Calculated properties

[r2SCAN+SOC] NiCuCoTi [F-43m], on the lattice of TiCoCuAl (remark: doubtful): magnetic moment per atom = 0.27 μB/atom
[HSE06] Fe2WCSn [P4/mmm], on the lattice of Fe2CrCSn: magnetic moment per atom = 0.85 μB/atom
[HSE06] Pu4SeS3 [Pm-3m]: magnetic moment per atom = 2.86 μB/atom
[r²SCAN] C4H12Cl2CoN20 [P4nc], at 4 GPa: magnetic moment per atom = 0.03 μB/atom
[PBEsol] GaNiPtRh [F-43m], +2.25% biaxial strain in the (110) plane, other dimensions held: magnetic moment per atom = 0.23 μB/atom
[HSE06] TlU2Se6 [Immm], +2.4% biaxial strain in the (001) plane (remark: doubtful: the cells may be in different spin or electronic states, so their differences needn't come from the stated change): magnetic moment per atom = 0.40 μB/atom
[HSE06] CrAu4 [I4/m], spins up-up-down: magnetic moment per atom = 0.28 μB/atom
[rVV10] Rh5Mn [P-3m1]: magnetic moment per atom = 0.28 μB/atom
[LDA] MnMo7 [P4/mmm], +1.6% biaxial strain in the (100) plane, other dimensions held: magnetic moment per atom = 0.10 μB/atom
[r²SCAN] OsCaF6 [R-3m]: magnetic moment per atom = 0.25 μB/atom
[optB88-vdW+U] Eu2HgSeTe2 [I4/mmm]: magnetic moment per atom = 2.29 μB/atom
[BEEF-vdW] Co5Pt [P-62m]: magnetic moment per atom = 1.43 μB/atom
[MS2] VBSbO [P4/nmm]: magnetic moment per atom = 0.69 μB/atom
[r2SCAN+D3(BJ)] TiTe2 [Pa-3]: magnetic moment per atom = 0.66 μB/atom
[r²SCAN] antiperovskite Co4N, +0.75% biaxial strain in the (001) plane: magnetic moment per atom = 1.35 μB/atom
[LDA] Ni2Cu3Pt3Al2 [Pm]: magnetic moment per atom = 0.06 μB/atom